Calculated properties

- V₃S₃SeTe₂ (space group No. 8), in the Mo₃S₃SeTe₂ lattice: rVV10 theoretical band gap 0.00 eV
- TaAlSeCl₄ (space group No. 5), in the TaGaSeCl₄ lattice: HSE06 theoretical band gap 1.37 eV